Sc$_2$O$_3$ (amorphous), one triplet O2 molecule, at rest in the lowest-energy site of one cell, centered 2.02 Å from the nearest atom of the pristine glass, shortest O–O contact 2.40 Å; r2SCAN+rVV10 (remark: a learned potential made the glass; bonds of the glass change; the search can miss sites where the gas takes an electron or reacts); Bader charge of the molecule: -0.30 e; share of the free molecule's spin that stays on it: 0.85; bond length in the molecule: 1.248 Å; largest displacement of an atom of the glass: 1.13 Å; strain energy of the glass: 0.34 eV; strain energy that stays once the gas is removed: 0.08 eV
TiSi$_2$O$_6$ (amorphous), one H2O molecule, solute at rest in its lowest-energy site in one amorphous cell, centred 2.32 Å from the nearest atom of the solute-free host, minimum solute–host separation r(H–O) = 1.58 Å; r2SCAN+rVV10 (remark: a learned potential made the glass); Bader charge of the molecule: 0.03 e; longest bond length in the molecule: 0.987 Å; largest displacement of an atom of the glass: 0.18 Å; strain energy of the glass: 0.45 eV
As$_2$Se$_3$ (amorphous), one H2 molecule, solute at rest in its lowest-energy site in one amorphous cell, centred 3.09 Å from the nearest atom of the solute-free host, minimum solute–host separation r(H–As) = 3.01 Å; r2SCAN+rVV10 (remark: a learned potential made the glass); Bader charge of the molecule: -0.03 e; bond length in the molecule: 0.750 Å; largest displacement of an atom of the glass: 0.33 Å; strain energy of the glass: 0.02 eV